Calculated properties

The (100) surface of AgTl3Te2 (P21/c) (9.9 Å film) was studied in HSE, where its electron affinity equals 3.52 eV.

Within vdW-DF-C09, an ultrathin sheet of Hf₂ZrS₂Se₄ (C2/m) (layer number N = 1) is found to have an electron affinity of 5.09 eV.

Within PBEsol+D3, the (100) facet of BaCa₄Te₅ (C2/m) (thickness t = 13.1 Å) is found to have an electron affinity of 3.29 eV.

The (11-20) surface of SrSn2Te3 (P-3m1) (11.3 Å film) was studied in HISS, where its electron affinity equals 3.46 eV.

Within r2SCAN+SOC, the (100) facet of BaPdO₃ (C2/m) (thickness t = 9.7 Å) is found to have an electron affinity of 2.17 eV.

Within DFT-LDA, the (110) facet of beta-TaNO (thickness t = 3.5 Å) is found to have an electron affinity of 4.22 eV.

The (010) surface of SrAgCrTe3 (P21/m) (8.4 Å film) was studied in GGA-PBEsol, where its electron affinity equals 4.19 eV.

A (0001) thin film of Ba₂NiF₆ (film thickness ~9 Å, plane indexed on the ordered lattice, Sr replacing the outermost Ba atoms) was studied in HSE, where its electron affinity equals 0.77 eV.

A (100) film of BaCuSF (about 8 Å thick, with Br for the outermost F) was studied in HLE17, where its electron affinity equals 3.70 eV.

The (010) facet of Bi₂InS₄I (C2/m) (thickness t = 7.9 Å) was studied in HSE, where its electron affinity equals 3.72 eV.

The (100) facet of alpha-LiNbWO₆ (thickness t = 7.0 Å) was studied in optPBE-vdW, where its electron affinity equals 5.11 eV.

The (100) facet of Ga₄AlN₃P₂ (C2) (thickness t = 11.5 Å) was studied in HISS, where its electron affinity equals 4.62 eV.